DFT results

## an O vacancy with added H near the interface of amorphous Al2O3 on amorphous SiO2, 2.6 Å into the amorphous Al2O3 from interface 1
r²SCAN results
remark: one site in one model; a metastable level in HSE06; the glass itself may hold the carrier; the passivant doesn't stay bonded at the defect; includes a wider rearrangement of the stack; its depth differs with its charge; the same calculation in HSE06 missed its lab check
E(+3/+2) − EV, with EV of amorphous Al2O3: 3.45 eV